Computed values

At the LAK on r²SCAN geometries level, an O atom (bonded to 1 In and 2 Zn; to 1 In, 1 Ga and 2 Zn without the defect; 3.12 Å from the defect) at an O vacancy (charge 0; the missing O was bonded to 1 In, 2 Ga and 1 Zn; nearest metals Zn at 1.7 Å, Ga at 1.8 Å, Ga at 1.9 Å, In at 2.5 Å and Zn at 3.7 Å) in low-density non-crystalline InGaZnO$_4$ (mass density 5.24 g/cm³) (remark: such values missed their lab check; a learned potential made the glass) shows a ¹⁷O quadrupolar coupling constant C_Q of 4.62 MHz.
According to HSE06 on r²SCAN geometries, an O atom (bonded to 2 In and 1 Zn; to 3 In and 1 Zn without the defect; 3.11 Å from the defect) at interstitial H (charge +1; as a hydroxyl; nearest metals Zn at 2.5 Å, Zn at 2.6 Å, In at 2.7 Å, In at 3.0 Å and Zn at 3.3 Å) in amorphous In-Ga-Zn oxide (In:Ga:Zn = 5:1:6) (remark: such values missed their lab check; a learned potential made the glass) has a ¹⁷O quadrupolar coupling constant C_Q of 4.75 MHz.
At the HSE06 on r²SCAN geometries level, an O atom (bonded to 2 In and 1 Ga at 1.84 to 2.20 Å) in amorphous indium gallium zinc oxide with an atomic ratio of In:Ga:Zn = 2:1:2 (defect-free, quenched sample 3) (remark: such values missed their lab check; a learned potential made the glass) shows a ¹⁷O quadrupolar coupling constant C_Q of 5.93 MHz.
At the r2SCAN level, an O atom (bonded to 2 In, 1 Ga and 1 Zn at 1.86 to 2.41 Å) in amorphous indium gallium zinc oxide with an atomic ratio of In:Ga:Zn = 5:1:3 (defect-free, quenched sample 4) (remark: such values missed their lab check; a learned potential made the glass) shows a ¹⁷O quadrupolar coupling constant C_Q of -3.70 MHz and a quadrupolar asymmetry of 0.39.
According to r2SCAN, an O atom (bonded to 2 In, 1 Ga and 1 Zn; to 2 In and 1 Ga without the defect; 3.44 Å from the defect) at an O vacancy holding two H (charge +2; as one H on metal and a hydroxyl; the missing O was bonded to 2 In, 1 Ga and 1 Zn; nearest metals In at 1.6 Å, Ga at 2.4 Å, In at 2.5 Å, Zn at 2.8 Å and In at 3.7 Å) in amorphous indium gallium zinc oxide with an atomic ratio of In:Ga:Zn = 4:1:1 (remark: such values missed their lab check; a learned potential made the glass) has a ¹⁷O quadrupolar coupling constant C_Q of 2.41 MHz and a quadrupolar asymmetry of 0.72.
At the LAK on r²SCAN geometries level, an O atom (bonded to 2 Ga and 1 Zn; 3.91 Å from the defect) at interstitial H (charge -1; as H on metal; nearest metals Ga at 1.6 Å, Ga at 2.2 Å, Ga at 3.0 Å, Zn at 3.1 Å and Zn at 3.3 Å) in amorphous Ga-Zn-O with Ga:Zn = 1:1 (remark: such values missed their lab check; a learned potential made the glass; usually not the lowest form at this charge) shows a ¹⁷O quadrupolar coupling constant C_Q of 4.43 MHz.
At the HSE06 on r²SCAN geometries level, an O atom (of a hydroxyl; neighbours In at 2.16 Å (which has 6 O), In at 2.30 Å (6 O); H at 0.984 Å; 0.98 Å from the defect) at interstitial H (charge -1; as a hydroxyl; nearest metals Zn at 2.2 Å, In at 2.6 Å, Zn at 2.9 Å, In at 3.1 Å and In at 3.1 Å) in amorphous In-Zn oxide (In:Zn = 2:1) (remark: such values missed their lab check; a learned potential made the glass; the structure isn't a minimum in HSE06; it may ionize in a larger cell; metals trap two of the electrons, and in HSE06 such forms are almost never as stable as charge +1; includes a lasting rearrangement of the glass) shows a ¹⁷O quadrupolar coupling constant C_Q of -6.48 MHz and a quadrupolar asymmetry of 0.57.
At the r²SCAN with semicore states level, an O atom (bonded to 2 In, 1 Ga and 1 Zn at 1.97 to 2.21 Å) in amorphous In-Ga-Zn oxide (In:Ga:Zn = 10:1:1) (defect-free, quenched sample 2) (remark: such values missed their lab check; a learned potential made the glass) shows a ¹⁷O quadrupolar coupling constant C_Q of -3.10 MHz.
At the LAK on r²SCAN geometries level, an O atom (bonded to 2 In, 1 Ga and 1 Zn; 3.98 Å from the defect) at an O vacancy (charge 0; the missing O was bonded to 1 In and 3 Zn; nearest metals Zn at 1.5 Å, Zn at 1.7 Å, In at 1.9 Å, Zn at 2.5 Å and Zn at 3.6 Å) in amorphous In-Ga-Zn oxide (In:Ga:Zn = 1:1:4) (remark: such values missed their lab check; a learned potential made the glass) shows a ¹⁷O quadrupolar coupling constant C_Q of -2.97 MHz.
At the r²SCAN with semicore states level, an O atom (bonded to 4 Ga at 1.87 to 2.15 Å) in amorphous In-Ga-O with In:Ga = 1:5 (defect-free, quenched sample 1) (remark: such values missed their lab check; a learned potential made the glass) shows a ¹⁷O quadrupolar coupling constant C_Q of 3.66 MHz.
According to r2SCAN, an O atom (bonded to 3 In at 2.05 to 2.15 Å) in amorphous In2O3 (defect-free, quenched sample 2) (remark: such values missed their lab check; a learned potential made the glass) has a ¹⁷O quadrupolar coupling constant C_Q of -3.76 MHz and a quadrupolar asymmetry of 0.85.
According to r2SCAN, an O atom (bonded to 1 Ga and 3 Zn at 1.89 to 2.08 Å) in amorphous Ga-Zn-O with Ga:Zn = 1:5 (defect-free, quenched sample 2) (remark: such values missed their lab check; a learned potential made the glass) has a ¹⁷O quadrupolar coupling constant C_Q of -2.23 MHz and a quadrupolar asymmetry of 0.73.
At the HSE06 on r²SCAN geometries level, an O atom (bonded to 2 In and 1 Ga; 3.56 Å from the defect) at interstitial H (charge +1; as a hydroxyl; nearest metals In at 2.6 Å, In at 2.8 Å, In at 2.8 Å, In at 3.0 Å and Ga at 3.1 Å) in amorphous indium gallium zinc oxide with an atomic ratio of In:Ga:Zn = 2:1:1 (remark: such values missed their lab check; a learned potential made the glass) shows a ¹⁷O quadrupolar coupling constant C_Q of -4.61 MHz.
At the r²SCAN with semicore states level, an O atom (bonded to 3 Ga at 1.84 to 2.25 Å) in amorphous Ga$_2$O$_3$ (defect-free, quenched sample 4) (remark: such values missed their lab check; a learned potential made the glass) shows a ¹⁷O quadrupolar coupling constant C_Q of 6.07 MHz.
According to HSE06 on r²SCAN geometries, an O atom (bonded to 1 In, 1 Ga and 1 Zn at 1.82 to 2.07 Å) in amorphous indium gallium zinc oxide with an atomic ratio of In:Ga:Zn = 4:2:3 (defect-free, quenched sample 3) (remark: such values missed their lab check; a learned potential made the glass) has a ¹⁷O quadrupolar coupling constant C_Q of 4.47 MHz.
At the HSE06 on r²SCAN geometries level, an O atom (bonded to 4 In; 3.19 Å from the defect) at an O vacancy (charge 0; the missing O was bonded to 3 In and 1 Zn; nearest metals In at 1.2 Å, Zn at 2.1 Å, In at 2.3 Å, In at 3.1 Å and In at 3.2 Å) in amorphous In-Zn-O with In:Zn = 1:2 (remark: such values missed their lab check; a learned potential made the glass; the structure isn't a minimum in HSE06) shows a ¹⁷O quadrupolar coupling constant C_Q of 4.88 MHz.
According to r2SCAN, an O atom (bonded to 3 In and 1 Zn; 3.46 Å from the defect) at interstitial H (charge -1; as a hydroxyl; nearest metals Zn at 2.6 Å, In at 2.7 Å, In at 2.8 Å, In at 3.0 Å and Ga at 3.2 Å) in amorphous indium gallium zinc oxide with an atomic ratio of In:Ga:Zn = 2:2:1 (remark: such values missed their lab check; a learned potential made the glass; metals trap two of the electrons, and in HSE06 such forms are almost never as stable as charge +1; includes a lasting rearrangement of the glass) has a ¹⁷O quadrupolar coupling constant C_Q of -3.61 MHz and a quadrupolar asymmetry of 0.14.
According to LAK on r²SCAN geometries, an O atom (neighbours Zn at 1.84 Å (which has 3 O), Zn at 1.96 Å (4 O), Zn at 1.99 Å (3 O), Zn at 2.03 Å (4 O); 1.88 Å from the defect) at an O vacancy (charge 0; the missing O was bonded to 1 In and 4 Zn; nearest metals Zn at 1.7 Å, Zn at 1.7 Å, In at 2.3 Å, Zn at 2.3 Å and Zn at 2.4 Å) in amorphous In-Zn-O with In:Zn = 1:5 (remark: such values missed their lab check; a learned potential made the glass; it may ionize in a larger cell) has a ¹⁷O quadrupolar coupling constant C_Q of -2.71 MHz and a quadrupolar asymmetry of 0.35.
At the r²SCAN with semicore states level, an O atom (bonded to 3 In at 2.01 to 2.21 Å) in amorphous indium gallium zinc oxide with an atomic ratio of In:Ga:Zn = 3:1:2 (defect-free, quenched sample 5) (remark: such values missed their lab check; a learned potential made the glass) shows a ¹⁷O quadrupolar coupling constant C_Q of 4.30 MHz.
According to r2SCAN, an O atom (bonded to 1 In and 2 Ga; 3.10 Å from the defect) at an O vacancy holding two H (charge 0; as two H on metals; the missing O was bonded to 1 In and 2 Ga; nearest metals Ga at 1.8 Å, In at 2.1 Å, Ga at 2.9 Å, Ga at 3.0 Å and Ga at 3.3 Å) in amorphous In-Ga oxide (In:Ga = 1:1) (remark: such values missed their lab check; a learned potential made the glass; includes a lasting rearrangement of the glass) has a ¹⁷O quadrupolar coupling constant C_Q of 5.69 MHz and a quadrupolar asymmetry of 0.55.
According to LAK on r²SCAN geometries, an O atom (bonded to 2 Ga and 2 Zn; to 2 Ga and 1 Zn without the defect; 2.35 Å from the defect) at an O vacancy holding one H (charge -1; as H on metal; the missing O was bonded to 3 Ga; nearest metals Ga at 1.4 Å, Zn at 2.0 Å, Ga at 2.3 Å, Zn at 3.0 Å and Ga at 3.2 Å) in amorphous In-Ga-Zn oxide (In:Ga:Zn = 1:2:1) (remark: such values missed their lab check; a learned potential made the glass; metals trap two of the electrons, and in HSE06 such forms are almost never as stable as charge +1) has a ¹⁷O quadrupolar coupling constant C_Q of -3.70 MHz.
According to HSE06 on r²SCAN geometries, an O atom (bonded to 2 In and 2 Ga at 1.90 to 2.37 Å) in amorphous indium gallium zinc oxide with an atomic ratio of In:Ga:Zn = 2:3:1 (defect-free, quenched sample 2) (remark: such values missed their lab check; a learned potential made the glass) has a ¹⁷O quadrupolar coupling constant C_Q of -2.95 MHz.
According to r²SCAN with semicore states, an O atom (bonded to 1 Ga and 3 Zn at 1.84 to 2.39 Å) in amorphous indium gallium zinc oxide with an atomic ratio of In:Ga:Zn = 1:3:6 (defect-free, quenched sample 1) (remark: such values missed their lab check; a learned potential made the glass) has a ¹⁷O quadrupolar coupling constant C_Q of 3.47 MHz.